TeI4 [P-1], Cl substituting for I (1-fold site), 1 in 24 | r²SCAN+D3(BJ) (remark: doubtful: it includes the strain energy of another functional's geometry) | substitution energy E_sub: -0.35 eV
ordered W1.5Mo1.5Pt [P4mm], Ga_Pt (next to 4 Mo and 8 W), 1 of 8 replaced | r²SCAN | substitution energy E_sub: 0.38 eV
ordered AuIn0.5Al1.5 [P-4m2], Mg_In, 1 of 4 replaced | HSE06 | substitution energy E_sub: -0.41 eV
Cu2 In1 [Fd-3m], Ga_In, 1 of 8 replaced | vdW-DF-cx (remark: doubtful: it includes the strain energy of another functional's geometry) | substitution energy E_sub: 0.13 eV
ordered SrMg0.5Zn0.5 [R3m], Sn_Mg, 1 of 7 replaced | HSE06 | substitution energy E_sub: -1.47 eV
BeZn5S3Se3 [Cm], Br substituting for S (site 2 of 3), 1 in 9 | SCAN+rVV10 (remark: doubtful: it includes the strain energy of another functional's geometry) | substitution energy E_sub: 2.35 eV
Cs2AsBr5 [I4mm], K substituting for Cs, 1 in 8 | PET-OMat-S (machine-learned potential) | substitution energy E_sub: 0.36 eV
C1 Se1 Ti1 Zr1 [P6_3mc], B_C, 1 of 8 replaced | r²SCAN+SOC | substitution energy E_sub: 0.64 eV
Pd25Ge9 [P-3], Al substituting for Ge (8-fold site), 1 in 9 | PET-OMat-S (machine-learned potential) | substitution energy E_sub: -0.70 eV
wurtz-kesterite copper zinc silicon sulfide, Sb_Si, 1 of 4 replaced | LDA (remark: doubtful: it includes the strain energy of another functional's geometry) | substitution energy E_sub: 2.79 eV
La1 Pd6 Si4 [P-6m2], Ge_Si (9-fold site), 1 of 12 replaced | r²SCAN | substitution energy E_sub: 0.48 eV
WIr3 [Pm-3m], Mo substituting for W, 1 in 8 | r²SCAN | substitution energy E_sub: -0.03 eV